{"formula": "manganese aluminum boride MAB phase", "case": "W replacing Mn, 1/10 substitution", "xc": "DFT (PBEsol)", "energy of substitution [eV]": 1.06}
{"formula": "MoPt5", "sg": "Cmmm", "case": "(010) surface, 11.8 Å film", "xc": "mBEEF", "density of electronic states g(E) within roughly 0.2 eV on either side of the Fermi level [states/eV per atom]": 1.221}
{"formula": "SiN2", "sg": "Pa-3", "case": "(001) surface plane, 8.9 Å thick film", "xc": "DFT (PBEsol)", "electron affinity [eV]": 2.57}
{"formula": "Ba2RuN2", "sg": "I4/mmm", "case": "neutral Ru interstitial, 25-atom cell", "xc": "rev-vdW-DF2", "remark": "doubtful: the moment doesn't fit the electron count, so bands are partly filled on this k-mesh", "total magnetization of the cell [μB]": 2.642, "largest local spin magnetic moment μ_spin [μB]": 0.623}
{"formula": "ordered Sr0.7Ca0.3", "sg": "P-1", "case": "(100) surface plane, 11.1 Å thick film", "xc": "HSE12s", "work function φ [eV]": 2.53}
{"formula": "orthorhombic InS", "sg": "Pnnm", "case": "Cr substituting for S, 1 in 16", "xc": "DFT (PBEsol)", "energy of substitution [eV]": 3.93}
{"formula": "NiBi2F8", "case": "Sn replacing Bi in a sheet, 1/6 substitution", "xc": "hybrid DFT (HSE06)", "remark": "not the ground state; doubtful", "electron affinity [eV]": 5.25}
{"formula": "lanthanum monosilicide (LaSi)", "case": "(001)-cut slab, thickness t ≈ 12 Å", "xc": "DFT (r2SCAN)", "work function φ [eV]": 3.22}